Simulation summary

| Crystal | Space group | System | Theory | Result |
|---|---|---|---|---|
| ordered W0.75Mo0.25S2 | - | nanosheet, in-plane uniaxial ε = -2%, ⊥ shortest lattice translation | PBEsol | mean distance to the nearest neighbour 2.382 Å; height between the outermost atoms 3.149 Å; shortest distance from Mo to its first shell of neighbours 2.381 Å; longest distance from Mo to its first shell of neighbours 2.398 Å; transverse strain in the plane 0.460 % |
| trigonal ordered WVS1.5Se2.5 | #156 | with the lattice vectors of W2Mo2S3Se5 | PBE+D3(BJ) | mean distance to the nearest neighbour 2.442 Å; mean distance from the V site to its 6 nearest neighbours 2.417 Å |
| Br2 Mn1 | - | nanosheet, biaxially strained in plane by +0.5% | PBE | mean distance to the nearest neighbour 2.709 Å; height between the outermost atoms 3.001 Å; shortest distance from Br to its first shell of neighbours 2.709 Å; longest distance from Br to its first shell of neighbours 2.709 Å |
| HfMoN2 | P-3m1 | +2% biaxial strain in the (0001) plane, other dimensions held | LDA | mean distance to the nearest neighbour 2.222 Å; shortest distance from Hf to its first shell of neighbours 2.255 Å; longest distance from Hf to its first shell of neighbours 2.255 Å |
| palmierite-type Sr3P2O8 | - | under biaxial strain of +1.6% in the (0001) plane, other dimensions fixed | LDA | mean distance to the nearest neighbour 1.754 Å; shortest distance from Sr to its first shell of neighbours 2.393 Å; longest distance from Sr to its first shell of neighbours 2.751 Å |
| Co1 P1 S3 | - | nanosheet | PBEsol | mean distance to the nearest neighbour 2.154 Å; height between the outermost atoms 2.693 Å; lattice constant a 5.741 Å; mean distance from the Co site to its 6 nearest neighbours 2.266 Å |
| tetragonal ordered Sn0.5Ge0.5O2 | #113 | +2.25% shear, axes [100] and [001] | PBEsol | mean distance to the nearest neighbour 1.925 Å; shortest distance from Ge to its first shell of neighbours 1.893 Å; longest distance from Ge to its first shell of neighbours 1.951 Å |
| orthorhombic Ge1 Sc2 Se1 Te3 | #44 | under uniaxial strain of +1.5% in the [001] direction, other dimensions fixed | PBEsol | mean distance to the nearest neighbour 2.759 Å; shortest distance from Ge to its first shell of neighbours 2.576 Å; longest distance from Ge to its first shell of neighbours 3.257 Å |
| hexagonal FeSe | - | under biaxial strain of +1.5% in the (0001) plane, other dimensions fixed | PBE | mean distance to the nearest neighbour 2.540 Å; shortest distance from Fe to its first shell of neighbours 2.510 Å; longest distance from Fe to its first shell of neighbours 2.570 Å |
| tetragonal Nb2 O10 Ta1 V1 | #81 | under biaxial strain of -3.6% in the (001) plane, other dimensions fixed | PBEsol | mean distance to the nearest neighbour 1.772 Å; shortest distance from V to its first shell of neighbours 1.711 Å; longest distance from V to its first shell of neighbours 1.711 Å |
| L12 TiZn3 | Pm-3m | on the lattice of VZn3 | PBE | mean distance to the nearest neighbour 2.704 Å; mean distance from the Ti site to its 12 nearest neighbours 2.704 Å |
| trigonal Cu1 Mo1 Ni1 | #156 | with the lattice vectors of CoNiCu | PBE | mean distance to the nearest neighbour 2.444 Å; mean distance from the Mo site to its 12 nearest neighbours 2.542 Å |